Within HISS, Sb incorporated in place of trivalent C (bonded to three Si) near the interface between SiO2 and basal-plane 4H-SiC (1.0 Å into the 4H-SiC from interface 2, the C face, (000-1), of 4H-SiC against SiO2) (remark: one site in one model; its depth differs with its charge; the same calculation in HSE06 missed its lab check) is found to have a trap energy ET − EV for the +1/0 transition, with EV of 4H-SiC of 0.65 eV.